We ran WC on C49 titanium disilicide and found that its density of states within about 0.2 eV of the Fermi level is 0.266 states/eV per atom. We ran PBEsol on CsO4Rb2Rh [I-4m2, no. 119] (uniaxial [001] strain of -3%) and found that its density of states within about 0.2 eV of the Fermi level is 0.487 states/eV per atom, its spin polarisation near the Fermi level is 99.30 %, its largest spin moment on one atom is 0.897 μB, its energy relative to the unstrained cell is 2.226 meV/atom and its uniaxial stress, positive in tension is -1.057 GPa. When IrAu3 [Pm-3m] is calculated with r2SCAN, the density of states within about 0.2 eV of the Fermi level is 0.691 states/eV per atom, the mean Fermi velocity is 3.981 10⁵ m/s, the shear modulus (Hill average) is 16.68 GPa, the Young's modulus (Hill average) is 48.65 GPa, the elastic constant C11 is 203.2 GPa and the elastic constant C12 is 192.9 GPa. When MnRhCoSi [F-43m] (-2% biaxial strain in the (001) plane) is calculated with HSE06, the density of states within about 0.2 eV of the Fermi level is 0.209 states/eV per atom, the spin polarisation near the Fermi level is 69.48 % and the largest spin moment on one atom is 3.750 μB. When CaGaOY2 [P4/mmm, no. 123] is calculated with r2SCAN, the density of states within about 0.2 eV of the Fermi level is 0.387 states/eV per atom. When Heusler Co2FeGa (at p = 6 GPa) is calculated with PBEsol, the density of states within about 0.2 eV of the Fermi level is 0.299 states/eV per atom, the mean Fermi velocity is 5.723 10⁵ m/s, the spin polarisation near the Fermi level is 42.72 %, the shear modulus (Hill average) is 105.4 GPa, the Young's modulus (Hill average) is 276.4 GPa and the elastic constant C11 is 317.2 GPa. We ran SOGGA on As2CoLaNi [P4/nmm, no. 129] and found that its density of states within about 0.2 eV of the Fermi level is 0.544 states/eV per atom. We ran OFR2 on Zr3Ir2PdZnIn2 [Amm2] and found that its density of states within about 0.2 eV of the Fermi level is 0.562 states/eV per atom. We ran r2SCAN on NiRu7 [Pmmm, no. 47] and found that its density of states within about 0.2 eV of the Fermi level is 0.978 states/eV per atom. When ordered Ba0.5Sr0.5HgSb [P-3m1, no. 164] (at p = 6 GPa) is calculated with PBEsol, the density of states within about 0.2 eV of the Fermi level is 0.342 states/eV per atom. We ran rev-vdW-DF2 on InScSeTe2 [R-3m, no. 166] and found that its density of states within about 0.2 eV of the Fermi level is 0.235 states/eV per atom. We ran r2SCAN on Be2Ge [Fm-3m, no. 225] and found that its density of states within about 0.2 eV of the Fermi level is 0.069 states/eV per atom. We ran vdW-DF3-opt2 on ordered Hg0.5Mg0.5Se [Pmmn, no. 59] and found that its density of states within about 0.2 eV of the Fermi level is 0.217 states/eV per atom. When SrCa3Ag4 [P3m1] (on the lattice of SrCa3Cu4) is calculated with BLYP, the density of states within about 0.2 eV of the Fermi level is 0.658 states/eV per atom. When Au4MnSe4 [I-42m] (on the lattice of Au4MnTe4) is calculated with r2SCAN+rVV10, the density of states within about 0.2 eV of the Fermi level is 0.555 states/eV per atom, the spin polarisation near the Fermi level is 28.82 % and the largest spin moment on one atom is 4.343 μB. When BaCu2Ga2 [P4/nmm] is calculated with AM05+U+SOC, the density of states within about 0.2 eV of the Fermi level is 0.631 states/eV per atom. We ran PBEsol on CaYB2S6 [R-3] (remark: doubtful: the average over energy may be far from the value at the Fermi level itself, and can even change the other way) and found that its density of states within about 0.2 eV of the Fermi level is 0.685 states/eV per atom. When Al2Mn2NiTi2V [P-4m2, no. 115] is calculated with TM, the density of states within about 0.2 eV of the Fermi level is 1.176 states/eV per atom, the spin polarisation near the Fermi level is -20.26 % and the largest spin moment on one atom is 2.629 μB. We ran PBEsol+SOC on CoNb2Sb [P2_1/m, no. 11] and found that its density of states within about 0.2 eV of the Fermi level is 0.829 states/eV per atom, its largest spin moment on one atom is 0.614 μB and its largest orbital moment on one atom, in size is 0.039 μB. When FeIn4 [Im-3m] is calculated with optB86b-vdW (remark: doubtful), the density of states within about 0.2 eV of the Fermi level is 0.399 states/eV per atom, the shear modulus (Hill average) is 36.10 GPa, the Young's modulus (Hill average) is 91.17 GPa, the Poisson's ratio (Hill average) is 0.263, the longitudinal speed of sound in a polycrystal is 3.896 km/s and the transverse speed of sound in a polycrystal is 2.210 km/s. When AuCrPPt4 [P4/mmm, no. 123] is calculated with r2SCAN, the density of states within about 0.2 eV of the Fermi level is 0.639 states/eV per atom, the spin polarisation near the Fermi level is 63.61 %, the shear modulus (Hill average) is 51.90 GPa, the Young's modulus (Hill average) is 143.8 GPa, the elastic constant C11 is 262.4 GPa and the elastic constant C12 is 219.2 GPa. When C4Hf3Sn [Pm, no. 6] is calculated with LAK, the density of states within about 0.2 eV of the Fermi level is 0.305 states/eV per atom. When YC (yttrium monocarbide) [Cmcm, no. 63] (lattice fixed to that of YB) is calculated with rMS-RPBEl, the density of states within about 0.2 eV of the Fermi level is 0.522 states/eV per atom and the mean Fermi velocity is 4.517 10⁵ m/s. We ran HSE06+D3(BJ) on S5TaTeZr2 [Cm, no. 8] ((001) biaxial strain, ε_∥ = +1%, ε_⊥ = 0) and found that its density of states within about 0.2 eV of the Fermi level is 0.277 states/eV per atom, its energy relative to the unstrained cell is 2.179 meV/atom and its mean in-plane stress, positive in tension is 1.606 GPa. When AuIn2SnBi [P3m1] (+3% biaxial strain in the (0001) plane, other dimensions held) is calculated with r2SCAN+rVV10, the density of states within about 0.2 eV of the Fermi level is 0.467 states/eV per atom. We ran PBEsol on CeFeGe2 [Cmcm, no. 63] (remark: doubtful: the average over energy may be far from the value at the Fermi level itself, and can even change the other way) and found that its density of states within about 0.2 eV of the Fermi level is 1.330 states/eV per atom. We ran PBEsol on B4MgSi [P6/mmm, no. 191] and found that its density of states within about 0.2 eV of the Fermi level is 0.155 states/eV per atom. We ran HSE06 on CoPtNi3Al3 [Amm2] (+0.5% biaxial strain in the (010) plane) and found that its density of states within about 0.2 eV of the Fermi level is 0.380 states/eV per atom, its energy relative to the unstrained cell is 0.744 meV/atom and its mean in-plane stress, positive in tension is 1.766 GPa. We ran PBEsol on AgCu2GaSe4 [I-42m, no. 121] and found that its density of states within about 0.2 eV of the Fermi level is 0.633 states/eV per atom. When TaNbRuCo3 [R3m] is calculated with SCAN+rVV10, the density of states within about 0.2 eV of the Fermi level is 0.887 states/eV per atom, the spin polarisation near the Fermi level is 8.53 % and the largest spin moment on one atom is 1.472 μB. When L12 Pt3Ag [Pm-3m] (+2.25% uniaxial strain along [111], other dimensions held) is calculated with PBEsol, the density of states within about 0.2 eV of the Fermi level is 0.944 states/eV per atom, the mean Fermi velocity is 4.118 10⁵ m/s, the energy relative to the unstrained cell is 8.156 meV/atom and the uniaxial stress, positive in tension is 7.372 GPa. We ran OFR2 on Pt2Si3 [P63/mmc] (+1% uniaxial strain along [11-20], other dimensions held) and found that its density of states within about 0.2 eV of the Fermi level is 0.290 states/eV per atom.